{"formula": "unsupported (111) nanosheet comprising 5 cationic layers of m-HfO2 (P21/c)", "case": "1×2 surface cell, no adsorbates", "xc": "r2SCAN+rVV10", "remark": "not checked against measurements; the k-mesh can miss a band edge", "electron affinity (from the bulk band edge, mean of both faces) [eV]": 2.81}
{"formula": "unsupported (100) nanosheet comprising 6 cationic layers of m-Hf0.5Zr0.5O2 (P21/c)", "case": "alternating Hf and Zr planes, 2 HF adsorbed per 27 Å² cell on each surface", "xc": "one-shot HSE06 on r2SCAN+rVV10 orbitals and geometries", "remark": "not checked against measurements; sensitive to the arrangement of H; the k-mesh can miss a band edge", "electron affinity (from the bulk band edge, mean of both faces) [eV]": 3.22}
{"formula": "free-standing (101) slab of polar orthorhombic (Pca21) ZrO2 with 4 cation layers", "case": "spontaneous polarization along c, (1×2) supercell, 1 O²⁻/74 Å² shifted from the − face to the + face", "xc": "r2SCAN+rVV10", "remark": "not checked against measurements; it may have no barrier to the lower form; only metastable; the k-mesh can miss a band edge", "electron affinity (from the bulk band edge, polarization's positive face) [eV]": 2.46, "electron affinity (from the bulk band edge, polarization's negative face) [eV]": 2.50}